DFT results

SiO$_{2}$ (amorphous, low density), reaction Si-O + H2O → Si-OH + H-O of one molecule with one Si-O bond, product of attack on a representative 1.61 Å Si–O bond, attacked Si initially coordinated by 4 O, leaving O by 2 Si at 146° to that bond
functional: r2SCAN+rVV10
remark: the glass is a bond-switching model
distance between the attacked Si and the leaving O: 3.47 Å
distance between the attacked Si and the O of the molecule: 1.63 Å
separation of the migrating hydrogen from the molecule-derived oxygen: 1.69 Å
d(O_leaving–H_transferred): 0.98 Å